{"compound": "clean amorphous Al2O3", "system": "surface Al atom (bonded to 3 O, and to S of the adsorbate; 0.2 Å below the adsorbate-free surface's top heavy atom) beside intact adsorbed EtSH, coverage 0.90 per nm²", "method": "HSE06 ΔSCF on r2SCAN+rVV10 geometries", "remark": "its lab check passed, but had no case like this; one small patch, and a learned potential made the glass; at best metastable, as a reacted form is lower", "binding energy offset of the aluminum 2p3/2 photoemission peak from the substrate's own peak [eV]": -0.67}